Crystal; Case; Theory; Remark; Result
Ba/Mo co-substituted Pca2₁ HfO₂ (Ba on 3.12% of cation sites, Mo on 3.12% of cation sites); zero stress, single Hf₃₀BaMoO₆₄ SQS, single domain, axis 1 ∥ long axis, axis 3 ∥ P (fluorite reference); LDA; "not checked against measurements; uncertain, as one strain is very soft; functionals disagree widely"; piezoelectric constant d33 -3.2 pm/V
Ca-substituted wurtzite ZnO (50% cation-site substitution); zero stress, single Zn₂₄Ca₂₄O₄₈ SQS, monodomain state; r²SCAN+rVV10; "this method missed its lab check; uncertain, as one strain is very soft"; "piezoelectric constant d33 55.5 pm/V; piezoelectric constant d31 -19.2 pm/V; piezoelectric constant d15 -4.5 pm/V"
polar Pca2₁ phase of Hf₀.₅Zr₀.₅O₂ with 6.25 cat.% Ag and compensating vacancies on 4.69% of O sites; zero stress, single Hf₁₅Zr₁₅Ag₂O₆₁ SQS, single domain, axis 1 ∥ long axis, axis 3 ∥ P (fluorite reference); r2SCAN; "not checked against measurements; functionals disagree widely"; "piezoelectric constant d33 -0.3 pm/V; piezoelectric constant d33,f of a clamped film (along c) -1.00 pm/V"
Mg/Nb co-substituted Pca2₁ HfO₂ (Mg on 6.25% of cation sites, Nb on 12.5% of cation sites); zero stress, single Hf₂₆Nb₄Mg₂O₆₄ SQS, single domain, axis 1 ∥ long axis, axis 3 ∥ P (fluorite reference); r²SCAN+rVV10; not checked against measurements; "piezoelectric constant d33 -1.9 pm/V; piezoelectric constant d31 -4.7 pm/V; piezoelectric constant d32 -2.0 pm/V; piezoelectric constant d15 -3.3 pm/V; piezoelectric constant d24 7.3 pm/V; piezoelectric constant d33,f of a clamped film (along c) -3.76 pm/V"
GaN:P (wurtzite, 8.33% of anion sites substituted); unstrained single-domain Ga₄₈P₄N₄₄ supercell; HSE06; the same calculation in r2SCAN+rVV10 missed its lab check; "piezoelectric constant d33 2.4 pm/V; piezoelectric constant d31 -1.2 pm/V; piezoelectric constant d15 -2.7 pm/V; piezoelectric constant d33,f of a clamped film (along c) 1.84 pm/V"
polar orthorhombic (Pca21) HfO2 with Y on 3.12% of the cation sites and H on 1.56% of the anion sites; stress-free, one quasi-random Hf31YO63H cell, single domain, axis 1 the long one and 3 along the polarization as counted from fluorite; r2SCAN; not checked against measurements; "piezoelectric constant d33 -1.6 pm/V; piezoelectric constant d31 -3.5 pm/V; piezoelectric constant d32 -1.7 pm/V; piezoelectric constant d15 -3.0 pm/V; piezoelectric constant d24 6.4 pm/V; piezoelectric constant d33,f of a clamped film (along c) -3.08 pm/V"
Ga/V co-substituted Pca2₁ HfO₂ (Ga on 9.38% of cation sites, V on 9.38% of cation sites); zero stress, single Hf₂₆Ga₃V₃O₆₄ SQS, single domain, axis 1 ∥ long axis, axis 3 ∥ P (fluorite reference); LDA; "not checked against measurements; uncertain, as one strain is very soft; functionals disagree widely"; piezoelectric constant d33 -3.8 pm/V
ferroelectric orthorhombic HfO₂ (space group Pca21) with 3.12% of the anion sites occupied by S; fully relaxed Hf₃₂O₆₂S₂ supercell, single-domain, x_1 along the long axis and x_3 along P, with P referenced to fluorite; r²SCAN+rVV10; not checked against measurements; "piezoelectric constant d33 -2.9 pm/V; piezoelectric constant d31 -1.7 pm/V; piezoelectric constant d32 -2.2 pm/V; piezoelectric constant d15 -2.0 pm/V; piezoelectric constant d24 7.8 pm/V; piezoelectric constant d33,f of a clamped film (along c) -4.18 pm/V"
polar o-ZrO₂ co-doped with cation-site Sc (6.25%) and anion-site H (3.12%); zero stress, single Zr₃₀Sc₂O₆₂H₂ SQS, single domain, axis 1 ∥ long axis, axis 3 ∥ P (fluorite reference); PBEsol; not checked against measurements; "piezoelectric constant d33 -2.2 pm/V; piezoelectric constant d31 -2.1 pm/V; piezoelectric constant d32 -3.1 pm/V; piezoelectric constant d15 -3.0 pm/V; piezoelectric constant d24 8.8 pm/V; piezoelectric constant d33,f of a clamped film (along c) -3.85 pm/V"
Y/W co-substituted Pca2₁ ZrO₂ (Y on 6.25% of cation sites, W on 3.12% of cation sites); zero stress, single Zr₂₉Y₂WO₆₄ SQS, single domain, axis 1 ∥ long axis, axis 3 ∥ P (fluorite reference); r2SCAN; not checked against measurements; "piezoelectric constant d33 -2.2 pm/V; piezoelectric constant d31 -5.7 pm/V; piezoelectric constant d32 -3.0 pm/V; piezoelectric constant d15 -4.5 pm/V; piezoelectric constant d24 8.6 pm/V; piezoelectric constant d33,f of a clamped film (along c) -4.57 pm/V"
Si-doped wurtzite Zn₀.₆₇Mg₀.₃₃O with Si on 2.08% of cation sites and charge-compensating vacancies on 2.08% of cation sites; zero stress, single Zn₃₀Mg₁₆SiO₄₈ SQS, monodomain state; r2SCAN; the same calculation in r2SCAN+rVV10 missed its lab check; "piezoelectric constant d33 15.3 pm/V; piezoelectric constant d31 -7.1 pm/V; piezoelectric constant d15 -10.7 pm/V; piezoelectric constant d33,f of a clamped film (along c) 7.83 pm/V"
polar orthorhombic (Pca21) HfO2 with Sc on 3.12% of the cation sites and P on 3.12% of the cation sites; stress-free, one quasi-random Hf30ScPO64 cell, single domain, axis 1 the long one and 3 along the polarization as counted from fluorite; PBEsol; not checked against measurements; "piezoelectric constant d33 -1.3 pm/V; piezoelectric constant d31 -3.7 pm/V; piezoelectric constant d32 -2.2 pm/V; piezoelectric constant d15 -2.8 pm/V; piezoelectric constant d24 7.9 pm/V; piezoelectric constant d33,f of a clamped film (along c) -3.26 pm/V"